Calculated properties

* gas-phase reaction Ca(dmae)2 → Ca(dmae) + dmae, dmae: 2-dimethylaminoethoxo: PBE0-D3(BJ) Ca-O bond distance to the departing ligand in the reactant complex 2.128 angstrom, Ca-N bond distance to the departing ligand in the reactant complex 2.527 angstrom, Wiberg-Mayer bond order to the leaving group (total) 0.38, net charge on the dissociating ligand in the undissociated reactant from Bader analysis -0.80 e, vertical electronic dissociation energy (unrelaxed fragments) 473 kJ mol⁻¹